Simulation summary

| compound | method | remark | Ea from the adsorbed reactant [eV] |
|---|---|---|---|
| the reaction CHC(O)O* → CC(O)O* + H* on Mo(321) | RPBE//rev-vdW-DF2 | - | 0.45 |
| the reaction CHNH2* → NH2* + CH* on Ru(0001) | r2SCAN+rVV10//rev-vdW-DF2 | the same calculation in rev-vdW-DF2 missed its lab check | 0.88 |